First-principles data

- CuSn in P2/m: OFR2 (remark: doubtful: it includes the strain energy of another functional's geometry) E_f 0.2 eV per atom
- BaSb (barium antimonide) in P6̄m2, no. 187: hybrid DFT (HSE06) computed direct band gap 1.339 eV
- MgLu₃O (magnesium lutetium oxide) in Pm3̄m, no. 221: DFT-LDA electronic density of states near the Fermi level (within about 0.2 eV) 0.560 states/eV per atom
- CaMg₂La intermetallic in Fm3̄m, no. 225: hybrid DFT (HSE06) computed energy gap 0.0 eV